Simulation summary

Calculations on Fr2CuBr5 (P4/mmm) with r²SCAN yield an electronic density of states near the Fermi level (within about 0.2 eV) of 0.568 states/eV per atom.
With MACE-MPA-0 (machine-learned potential), we obtain for Mn2Fe3Ni2 (I4mm, No. 107) (-2% (110) biaxial strain) a mean atomic volume of 11.0 Å³/atom.